DFT results

| formula | system | method | remark | standard Gibbs energy change at 25 °C [kJ/mol] |
|---|---|---|---|---|
| the aqueous conversion of [Co(C3H3O4)(H2O)5]⁺ (octahedral, quartet, ligand bound by 1 carboxyl O, protonated at carboxyl O) to [Co(C3H3O4)(H2O)4]⁺ (octahedral, quartet, ligand bound by 2 carboxyl O, protonated at carboxyl O) | balanced by liquid water; ligand, in any protonation state: malonate | PBE0-D3(BJ)/SMD//B3LYP-D4 with no outer waters | not checked against measurements | 9.0 |
| the aqueous conversion of [Zr(C10H12N2O8)(H2O)2] (dodecahedral, singlet, ligand bound by 2 amine N and 4 carboxyl O) to [Zr(C10H12N2O8)(H2O)] (pentagonal bipyramidal, singlet, ligand bound by 2 amine N and 4 carboxyl O) | balanced by liquid water; ligand, in any protonation state: ethylenediaminetetraacetate | ωB97M-V/SMD//B3LYP-D4 with no outer waters | not checked against measurements | 16.0 |
| aqueous conversion of [MoCl(OH)3(H2O)2] (distorted octahedral, triplet) to [MoCl(OH)3(H2O)] (trigonal bipyramidal, triplet) | mass-balanced with liquid-phase water | PBE0-D3(BJ)/SMD//B3LYP-D4 with no outer waters | not checked against measurements | -6.1 |
| the aqueous conversion of [Bi(C2H3O2)(H2O)6]²⁺ (dodecahedral, singlet, ligand bound by 2 carboxyl O) to [Bi(C2H3O2)(H2O)5]²⁺ (capped trigonal prismatic, singlet, ligand bound by 2 carboxyl O) | balanced by liquid water; ligand, in any protonation state: acetate | LC-ωPBE-D3(BJ)/SMD//B3LYP-D4 with no outer waters | not checked against measurements | -1.3 |
| aqueous conversion of [Zn(C6H5O3)(H2O)4]⁺ (octahedral, singlet, ligand bound by 1 carbonyl O and 1 phenolic O) to [Zn(C6H5O3)(H2O)3]⁺ (trigonal bipyramidal, singlet, ligand bound by 1 carbonyl O and 1 phenolic O) | balanced by liquid water; ligand, in any protonation state: maltolate | PBE0-D3(BJ)/SMD//B3LYP-D4 with no outer waters | not checked against measurements | -1.5 |
| aqueous conversion of [Ag(H2O)5]⁺ (trigonal bipyramidal, singlet) to [Ag(H2O)3]⁺ (trigonal planar, singlet) | mass-balanced with liquid-phase water | LC-ωPBE-D3(BJ)/SMD//B3LYP-D4 with no outer waters | not checked against measurements; a structure keeps a stray imaginary mode | -11.2 |
| aqueous conversion of [MoO3(C3H2O4)(H2O)]²⁻ (distorted octahedral, singlet, ligand bound by 2 carboxyl O) to [MoO3(C3H2O4)]²⁻ (trigonal bipyramidal, singlet, ligand bound by 2 carboxyl O) | balanced by liquid water; ligand, in any protonation state: malonate | LC-ωPBE-D3(BJ)/SMD//B3LYP-D4 with no outer waters | not checked against measurements | -8.5 |
| aqueous conversion of C4H4O4 (singlet, protonated at carboxyl O ×2) to C4H4O4 (singlet, closed by a hydrogen bond from an acidic OH to another of its oxygens, protonated at carboxyl O ×2) | ligand, in any protonation state: maleate | ωB97M-V/SMD//B3LYP-D4 with no outer waters | not checked against measurements | 3.7 |
| aqueous conversion of [Hf(C2H5NO2)(OH)4(H2O)] (distorted octahedral, singlet, ligand bound by 1 carboxyl O, protonated at amine N) to [Hf(C2H4NO2)(OH)3(H2O)2] (pentagonal bipyramidal, singlet, ligand bound by 1 amine N and 1 carboxyl O) | balanced by liquid water; ligand, in any protonation state: glycinate | PBE0-D3(BJ)/SMD//B3LYP-D4 with no outer waters | not checked against measurements | 10.1 |
| aqueous conversion of [Ni(C2O4)(OH)(H2O)3]⁻ (octahedral, triplet, ligand bound by 2 carboxyl O) to [Ni(C2O4)(OH)(H2O)2]⁻ (square pyramidal, triplet, ligand bound by 2 carboxyl O) | balanced by liquid water; ligand, in any protonation state: oxalate | LC-ωPBE-D3(BJ)/SMD//B3LYP-D4 with no outer waters | not checked against measurements | 7.3 |
| aqueous conversion of [Al(OH)3(H2O)2] (trigonal bipyramidal, singlet) to [Al(OH)3(H2O)] (tetrahedral, singlet) | mass-balanced with liquid-phase water | PBE0-D3(BJ)/SMD//B3LYP-D4 with no outer waters | not checked against measurements | -7.1 |
| aqueous conversion of [Ru(C2H7O7P2)(H2O)5]²⁺ (octahedral, doublet, ligand bound by 1 phosphoryl O, protonated at alcohol O and phosphoryl O ×3) to [Ru(C2H7O7P2)(H2O)4]²⁺ (octahedral, doublet, ligand bound by 1 alcohol OH and 1 phosphoryl O, protonated at coordinated alcohol O and phosphoryl O ×3) | balanced by liquid water; ligand, in any protonation state: 1-hydroxyethane-1,1-diphosphonate | ωB97M-V/SMD//B3LYP-D4 with no outer waters | not checked against measurements | 9.8 |
| the aqueous conversion of [Ce(NH2OH)(H2O)7]³⁺ (dodecahedral, doublet, ligand bound by 1 O on N, protonated at amine N) to [Ce(NH2OH)(H2O)8]³⁺ (capped square antiprismatic, doublet, ligand bound by 1 O on N, protonated at amine N) | balanced by liquid water; ligand, in any protonation state: hydroxylamine | ωB97M-V/SMD//B3LYP-D4 with no outer waters | not checked against measurements | -4.0 |
| aqueous conversion of [ScCl(H2O)7]²⁺ (square antiprismatic, singlet) to [ScCl(H2O)5]²⁺ (octahedral, singlet) | mass-balanced with liquid-phase water | LC-ωPBE-D3(BJ)/SMD//B3LYP-D4 with no outer waters | not checked against measurements | -33.0 |
| aqueous conversion of [Cu(CN)2(H2O)2]⁻ (roughly seesaw, singlet, ligand bound by 2 C) to [Cu(CN)2(H2O)]⁻ (T-shaped, singlet, ligand bound by 2 C) | balanced by liquid water; ligand, in any protonation state: cyanide | ωB97M-V/SMD//B3LYP-D4 with no outer waters | not checked against measurements | -12.3 |
| aqueous conversion of [Si(C4H4O5)(OH)2(H2O)] (trigonal bipyramidal, singlet, ligand bound by 1 alcohol O and 1 carboxyl O, protonated at carboxyl O) to [Si(C4H5O5)(OH)3] (tetrahedral, singlet, ligand bound by 1 alcohol O, protonated at carboxyl O ×2) | balanced by liquid water; ligand, in any protonation state: L-malate | r²SCAN-D4/SMD//B3LYP-D4 with no outer waters | not checked against measurements | -11.3 |
| the aqueous conversion of [AsO2(C2H3O2)(OH)]⁻ (distorted tetrahedral, singlet, ligand bound by 1 carboxyl O) to [As(C2H3O2)(OH)5]⁻ (octahedral, singlet, ligand bound by 1 carboxyl O) | balanced by liquid water; ligand, in any protonation state: acetate | PBE0-D3(BJ)/SMD//B3LYP-D4 with no outer waters | not checked against measurements | 23.1 |
| aqueous conversion of [Pb(OH)(H2O)4]⁺ (square pyramidal, singlet) to [Pb(OH)(H2O)5]⁺ (pentagonal pyramidal, singlet) | mass-balanced with liquid-phase water | ωB97M-V/SMD//B3LYP-D4 with 12 explicit outer waters and a learned potential's vibrations | not checked against measurements; unsure by about 10 kJ/mol | 5.0 |
| the aqueous conversion of [Co(SO4)(OH)(H2O)4]⁻ (octahedral, quartet, ligand bound by 1 sulfuryl O) to [Co(SO4)(OH)(H2O)2]⁻ (tetrahedral, quartet, ligand bound by 1 sulfuryl O) | balanced by liquid water; ligand, in any protonation state: sulfate | r²SCAN-D4/SMD//B3LYP-D4 with no outer waters | not checked against measurements | 7.3 |
| aqueous conversion of [Ta(C2H3O2)2(OH)3] (distorted pentagonal bipyramidal, singlet, ligand bound by 4 carboxyl O) to [Ta(C2H3O2)(C2H4O2)(OH)4] (octahedral, singlet, ligand bound by 2 carboxyl O, protonated at carboxyl O) | balanced by liquid water; ligand, in any protonation state: acetate | ωB97M-V/SMD//B3LYP-D4 with no outer waters | not checked against measurements | 18.4 |
| aqueous conversion of [Pb(NH3)3(H2O)2]²⁺ (roughly square pyramidal, singlet) to [Pb(NH3)3]²⁺ (trigonal pyramidal, singlet) | mass-balanced with liquid-phase water | PBE0-D3(BJ)/SMD//B3LYP-D4 with no outer waters | not checked against measurements | -9.5 |
| aqueous conversion of [Cu(C6H4O2)(OH)(H2O)]⁻ (square planar, doublet, ligand bound by 2 phenolic O) to [Cu(C6H4O2)(OH)]⁻ (T-shaped, doublet, ligand bound by 2 phenolic O) | balanced by liquid water; ligand, in any protonation state: catecholate | LC-ωPBE-D3(BJ)/SMD//B3LYP-D4 with no outer waters | not checked against measurements | 10.6 |
| aqueous conversion of [MoO2Cl2(OH)(H2O)]⁻ (distorted octahedral, singlet) to [MoO2Cl2(OH)]⁻ (square pyramidal, singlet) | mass-balanced with liquid-phase water | r²SCAN-D4/SMD//B3LYP-D4 with no outer waters | not checked against measurements | 0.7 |
| the aqueous conversion of [Au(C2H4NO2)(H2O)] (linear, singlet, ligand bound by 1 amine N) to [Au(C2H5NO2)(OH)] (linear, singlet, ligand bound by 1 amine N, protonated at carboxyl O) | balanced by liquid water; ligand, in any protonation state: glycinate | LC-ωPBE-D3(BJ)/SMD//B3LYP-D4 with no outer waters | not checked against measurements | 0.9 |